DFT results

2-atom nickel cluster supported on hydroxylated α-Al2O3(0001) bearing 15.3 bridging OH per square nanometre, lowest form found, unreacted with the surface by r2SCAN+rVV10 (remark: this method missed its lab check) => binding energy per atom relative to isolated adatoms (positive = bound) 0.85 eV, detachment energy of one atom to an isolated adatom 1.69 eV, formation energy per atom with respect to bulk metal 2.79 eV, E_bind per atom, free-atom reference (positive = stable) 2.06 eV
a 2-atom Rh cluster on Si(100)-(2×1), with one H on each dimer atom, lowest form found, including any reaction with the surface by rev-vdW-DF2 (remark: the same calculation in r2SCAN+rVV10 missed its lab check; an atom lies within the surface; it reacts with the surface, and a lower structure may well be missing) => binding energy per atom relative to isolated adatoms (positive = bound) 0.42 eV, formation energy per atom with respect to bulk metal 0.74 eV, E_bind per atom, free-atom reference (positive = stable) 5.37 eV